DFT results

Calculations on ZnHg2MgS4 [R3m] with SevenNet-l3i5 (machine-learned potential) (remark: without LO-TO splitting) yield a top zone-centre optical mode of 344 cm⁻¹.
Calculations on Al2Pd5 [C2/c] with DFT-PBEsol (remark: without LO-TO splitting) yield a top zone-centre optical mode of 314 cm⁻¹.
With DFT-PBEsol, we obtain for Tl2PdF6 [P-3m1] (remark: without LO-TO splitting) a top zone-centre optical mode of 561 cm⁻¹.
Calculations on Ga6FeY2 [Fm-3m] with PET-OMat-S (machine-learned potential) (remark: without LO-TO splitting) yield a top zone-centre optical mode of 247 cm⁻¹.
With PET-OMat-S+D3(BJ) (machine-learned potential), we obtain for ordered W0.2Mo0.8S2 [Cm] (remark: without LO-TO splitting) a top zone-centre optical mode of 450 cm⁻¹.
Calculations on Ba3Mg4La [P4/mmm] with DFT-PBEsol (remark: without LO-TO splitting) yield a top zone-centre optical mode of 176 cm⁻¹.
Calculations on Pb4SSe2Te [R3m] with PET-OMat-S (machine-learned potential) (remark: without LO-TO splitting) yield a top zone-centre optical mode of 187 cm⁻¹.
With MACE-MPA-0 (machine-learned potential), we obtain for PtMo2Ti3 [Cmmm] (remark: without LO-TO splitting) a top zone-centre optical mode of 258 cm⁻¹.